{"compound": "Ba2BiTaO6", "space_group": "C2/m", "system": "-1% uniaxial strain along [100]", "method": "PET-MAD-S 1.6 (machine-learned potential)", "energy relative to the unstrained cell [meV/atom]": 0.816, "uniaxial stress, positive in tension [GPa]": -1.667}
{"compound": "tetragonal CoMo2", "space_group": "I4/mcm", "system": "-0.75% uniaxial strain along [110]", "method": "EAM (force field)", "volume [Å³ per atom]": 14}
{"compound": "cubic ZnAu4Hf", "space_group": "F-43m", "method": "PET-OMat-S (machine-learned potential)", "formation energy [eV per atom]": 0.0}
{"compound": "OF2", "space_group": "P42/mnm", "method": "r²SCAN+D3(BJ)", "mean distance to the nearest neighbour [Å]": 1.740, "lattice constant c [Å]": 2.477, "shortest distance from O to another atom [Å]": 1.740}
{"compound": "monoclinic Y2Sr3BaO6", "space_group": "C2", "method": "DFT (PBEsol)", "density [g/cm³]": 5.827, "mean distance to the nearest neighbour [Å]": 2.402, "lattice constant a [Å]": 6.144, "lattice constant b [Å]": 10.84, "lattice constant c [Å]": 6.139, "β of the conventional cell [°]": 110.1}
{"compound": "Pd9AgBi2", "space_group": "P4/mmm", "method": "HSE06 hybrid DFT", "volume [Å³ per atom]": 17}
{"compound": "orthorhombic LaSeCl", "space_group": "Pmmn", "method": "r²SCAN+D3(BJ)", "remark": "doubtful: two programs disagree under rev-vdW-DF2", "mean electron effective mass [electron masses]": 1.55}
{"compound": "rhombohedral Ir3Te4", "space_group": "R-3m", "system": "-1.6% biaxial strain in the (11-20) plane", "method": "v2-sregTM", "density of states within about 0.2 eV of the Fermi level [states/eV per atom]": 0.869}